Ag4AuMg5 (P4/mmm, tetragonal) | r2SCAN | width of the photon-energy range with hyperbolic dispersion 0.00 eV | average interband dielectric loss factor ε″ over the 800–2500 nm band 17
Cu5Y6Zn (Cmmm, orthorhombic) | r2SCAN | width of the photon-energy range with hyperbolic dispersion 0.00 eV | average interband dielectric loss factor ε″ over the 800–2500 nm band 32
Sc (P6_3/mmc, hexagonal) | r2SCAN | width of the photon-energy range with hyperbolic dispersion 0.00 eV | average interband dielectric loss factor ε″ over the 800–2500 nm band 31
Ag6Sc2Zr (C2/m, monoclinic) | r2SCAN | width of the photon-energy range with hyperbolic dispersion 0.00 eV | average interband dielectric loss factor ε″ over the 800–2500 nm band 33
AgCu2Mg (Pmmn, orthorhombic) | r2SCAN | width of the photon-energy range with hyperbolic dispersion 0.00 eV | average interband dielectric loss factor ε″ over the 800–2500 nm band 29
Cu6GeSn (P-6m2, hexagonal) | r2SCAN | width of the photon-energy range with hyperbolic dispersion 0.00 eV | average interband dielectric loss factor ε″ over the 800–2500 nm band 28
CaPt4Sb3Sr2 (P-4m2, tetragonal) | r2SCAN | width of the photon-energy range with hyperbolic dispersion 0.00 eV | average interband dielectric loss factor ε″ over the 800–2500 nm band 21
La2Pt4SnZn3 (P-4m2, tetragonal) | r2SCAN | width of the photon-energy range with hyperbolic dispersion 0.00 eV | average interband dielectric loss factor ε″ over the 800–2500 nm band 45
BaIn5Pt2 (Immm, orthorhombic) | r2SCAN | width of the photon-energy range with hyperbolic dispersion 0.00 eV | average interband dielectric loss factor ε″ over the 800–2500 nm band 36
CoNiCu (P4/nmm) | r2SCAN | width of the photon-energy range with hyperbolic dispersion 0.00 eV | average interband dielectric loss factor ε″ over the 800–2500 nm band 44
Cu5Y2Zn5 (Pmmm, orthorhombic) | r2SCAN | width of the photon-energy range with hyperbolic dispersion 0.00 eV | average interband dielectric loss factor ε″ over the 800–2500 nm band 37
YAg2Ga (P63/mmc) | r2SCAN | width of the photon-energy range with hyperbolic dispersion 0.00 eV | average interband dielectric loss factor ε″ over the 800–2500 nm band 26
LaNi3Au2 (P6/mmm) | r2SCAN | width of the photon-energy range with hyperbolic dispersion 0.00 eV | average interband dielectric loss factor ε″ over the 800–2500 nm band 44
CaLa2Mg6 (P6/mmm, hexagonal) | r2SCAN | width of the photon-energy range with hyperbolic dispersion 0.00 eV | average interband dielectric loss factor ε″ over the 800–2500 nm band 46
Ni3Si (I4/mmm, tetragonal) | r2SCAN | width of the photon-energy range with hyperbolic dispersion 0.00 eV | average interband dielectric loss factor ε″ over the 800–2500 nm band 38
Ga3La2Pt4Y (P-4m2, tetragonal) | r2SCAN | width of the photon-energy range with hyperbolic dispersion 0.00 eV | average interband dielectric loss factor ε″ over the 800–2500 nm band 35